Calculated properties

formula & symmetry & theory & result \\
\hline
AlF₁₂Na₆ & R3̄, rhombohedral & DFT-r2SCAN & hole mass (in the ab plane) 47 m_e \\
NiAlCrO4 & P4122 & r2SCAN+U & hole mass (in the ab plane) 33 m_e; hole mass (along c) 8.9 m_e \\
BiInS₅Sn₂ & Cmc2₁, orthorhombic & r2SCAN+rVV10 & hole mass (along c) 0.70 m_e; hole mass (along a) 0.80 m_e; hole mass (along b) 2.5 m_e \\
C10H16MoN6 & P-1 & r2SCAN+rVV10 & hole mass (at 6° from [111]) 7.5 m_e; hole mass (at 12° from [1−11]) 18 m_e \\
N₈Sr₃Th₃U & R3̄m, rhombohedral & DFT-r2SCAN & hole mass (in the ab plane) 1.1 m_e; hole mass (along c) 4.8 m_e \\
Cs2NaSbF6 & R-3m & DFT-r2SCAN & hole mass (in the ab plane) 12 m_e; hole mass (along c) 15 m_e \\
AlAsO₅Pb & C2/c, monoclinic & DFT-r2SCAN & hole mass (along b) 0.76 m_e; hole mass (at 5° from [101]) 2.1 m_e; hole mass (at 5° from [10−1]) 3.5 m_e \\
FO₄Sb₃ & Cc, monoclinic & DFT-r2SCAN & hole mass (along c) 3.0 m_e; hole mass (along b) 6.1 m_e \\
CaAgF3 & Cmmm & DFT-r2SCAN & hole mass (along a) 5.1 m_e; hole mass (along b) 5.8 m_e; hole mass (along c) 48 m_e \\
AmBiO₆Sr₂ & P2₁/c, monoclinic & DFT-r2SCAN & hole mass (at 11° from c) 1.9 m_e; hole mass (along b) 2.6 m_e; hole mass (at 11° from the normal to the bc plane) 5.3 m_e \\
Rb2KTmF6 & C2/m & DFT-r2SCAN & hole mass (at 12° from c) 12 m_e; hole mass (at 12° from the normal to the bc plane) 17 m_e; hole mass (along b) 31 m_e \\
AsAuF₇ & P2₁/c, monoclinic & r2SCAN+rVV10 & hole mass (along c) 1.8 m_e \\
F₂OTi & P4/mmm, tetragonal & DFT-r2SCAN & hole mass (in the ab plane) 3.2 m_e; hole mass (along c) 0.43 m_e \\
Na₃O₆OsSr₂ & C2/m, monoclinic & DFT-r2SCAN & hole mass (at 5° from a) 3.6 m_e; hole mass (at 5° from the normal to the ab plane) 15 m_e \\
Ag₂Nb₄O₁₁ & R3̄c, rhombohedral & DFT-r2SCAN & hole mass (in the ab plane) 6.6 m_e; hole mass (along c) 2.2 m_e \\
AuF₆Ir & P1̄, triclinic & DFT-r2SCAN & hole mass (at 2° from [101]) 1.2 m_e; hole mass (at 13° from the normal to the ac plane) 9.6 m_e; hole mass (at 13° from [10−1]) 33 m_e \\